First-principles data

tetragonal Ni5Pt4Au in P4/mmm was studied in DFT-r2SCAN, where its imaginary dielectric function ε_2 (interband only) at 0.5 eV equals 92, its imaginary dielectric function ε_2 (interband only) at 0.75 eV equals 52, its imaginary dielectric function ε_2 (interband only) at 1 eV equals 40, its imaginary dielectric function ε_2 (interband only) at 1.25 eV equals 34, its imaginary dielectric function ε_2 (interband only) at 1.5 eV equals 31 and its imaginary dielectric function ε_2 (interband only) at 2 eV equals 19.
monoclinic KAgCuBr5 in C2/c was studied in DFT-HSE06, where its calculated band gap equals 0.71 eV.